formula  space group  case  method  remark  result
Mg2STe  P3m1  +2.4% biaxial strain in the (11-20) plane  PET-OMAD-S (machine-learned potential)  -  volume per atom 28.2 Å³/atom
brannerite-type ZnV$_{2}$O$_{6}$  -  uniaxial [010] strain of -1.2%  r2SCAN  doubtful  electron band mass 1.63 mₑ